DFT results

| Formula | Space group | Method | N(E_F) [per eV per atom] |
|---|---|---|---|
| zirconium titanium zinc carbide (Zr₂Ti₄Zn₃C₃) | C2/c | r2SCAN | 0.50 |
| barium rhodium oxide (Ba₄Rh₃O₁₀) | P2₁/c | r2SCAN | 0.26 |
| Y16Mg3Ir4Al | R3m | r2SCAN | 0.84 |
| barium magnesium copper germanide (BaMgCuGe₂) | I4̄m2 | r2SCAN | 0.28 |
| Pd₅Au intermetallic | C2/m | r2SCAN | 1.21 |
| Zr2CBi2 | R-3m | r2SCAN+rVV10 | 0.32 |
| ThCo2P2 | P4/nmm | r2SCAN | 0.29 |
| TiNiPdIn intermetallic | F4̄3m | r2SCAN | 0.86 |
| Mg3VIr4 | P4/mmm | r2SCAN | 0.27 |
| bismuth indium telluride (Bi₄InTe₇) | P3̄m1 | r2SCAN+rVV10 | 0.33 |
| hafnium iron boride (HfFeB₃) | Cmcm | r2SCAN | 0.21 |
| yttrium nickel germanide (Y₅Ni₂Ge) | I4/mcm | r2SCAN | 0.88 |
| BaZr₂Bi₂ intermetallic | I4/mmm | r2SCAN+rVV10 | 0.58 |
| BaAg2GaSe4 | I222 | r2SCAN+rVV10 | 0.39 |
| sodium manganese tin selenide (Na₃MnSn₃Se₈) | R3̄m | r2SCAN+rVV10 | 0.27 |
| GdPtAs | P63/mmc | r2SCAN | 0.19 |